First-principles data

Compound & Symmetry & Functional & Result \\
\hline
ZnGaAlSe4 & I-4, tetragonal & DFT-r2SCAN & average self-force constant of Zn 94 N/m; average self-force constant of Ga 157 N/m; average self-force constant of Al 174 N/m; average self-force constant of Se 136 N/m \\
Cs2GeF6 & Fm-3m, cubic & DFT-r2SCAN & average self-force constant of Cs 33 N/m; average self-force constant of Ge 609 N/m; average self-force constant of F 141 N/m \\